BeGa2Te4 (I-4), under biaxial strain of +2% in the (001) plane, other dimensions fixed by LDA → hole mass (harmonic mean over directions) 0.235 m_e
α-AgSbS2 (C2/c), under biaxial strain of +2.4% in the (100) plane, other dimensions fixed by r²SCAN → hole mass (harmonic mean over directions) 1.046 m_e, energy relative to the unstrained cell 4.210 meV/atom, mean in-plane stress, positive in tension 1.145 GPa